First-principles data

| crystal | system | theory | remark | monolayer thickness (from the uncoated surface's top atom to the molecules', not counting H) [Å] |
|---|---|---|---|---|
| clean platinum (111) surface | ordered monolayer of the sulfonic acid C8H18O3S (R-SO3H → RSO3* + ½ H2, R = octyl), packing density 4.28 molecules/nm², 2 per supercell | rev-vdW-DF2 | this kind of calculation missed its lab check; includes a rearrangement of the surface | 10.9 |
| clean niobium (110) surface | ordered monolayer of the amine C4H11N (R-NH2 → RNH2*, R = butyl), packing density 3.72 molecules/nm², 2 per supercell | rev-vdW-DF2 | this kind of calculation missed its lab check | 5.5 |
| hydroxylated monoclinic HfO2(-111) with 2.3 terminal and 2.3 bridging OH per nm² | ordered monolayer of the silanetriol C12H28O3Si (O-H* + R-Si(OH)3 → O-Si(OH)2R* + H2O, R = dodecyl), packing density 2.29 molecules/nm², 1 per supercell | rev-vdW-DF2 | this kind of calculation missed its lab check; the silanes aren't cross-linked; protons moved, so the layer isn't quite the equation's product; includes a rearrangement of the surface | 7.4 |